Task: estimate the RPBE + defect scattering theory result for a substitutional Mn dopant (Mn_Cu) in Cu (space group Fm3̄m, no. 225) (remark: the functionals differ widely).
Answer: residual resistivity in the dilute limit 3.21 μΩ cm per at.%

Q: What does r2SCAN + defect scattering theory give for a native Sc interstitial (Scᵢ) in Al₃Sc (space group Pm3̄m, no. 221) (forcing a single Al atom off its regular site) (remark: not checked against measurements; less reliable, as a host atom has left its site)?
A: The residual resistivity in the dilute limit is 26.8 μΩ cm per at.%.

Task: estimate the LAK + defect scattering theory result for N substituting for Si (N_Si) in NbSi₂ (space group P6₂22, no. 180) (remark: not checked against measurements).
Answer: residual resistivity in the dilute limit (averaged over directions) 36.8 μΩ cm per at.%

Q: What does r2SCAN + defect scattering theory give for Cu substituting for Si (Cu_Si) in RhSi (space group Pnma, no. 62) (remark: not checked against measurements; only the initial slope, as a whole at.% may add far less)?
A: The residual resistivity in the dilute limit (averaged over directions) is 173 μΩ cm per at.%, the residual resistivity in the dilute limit (along a) is 382 μΩ cm per at.%, the residual resistivity in the dilute limit (along b) is 32.7 μΩ cm per at.% and the residual resistivity in the dilute limit (along c) is 104 μΩ cm per at.%.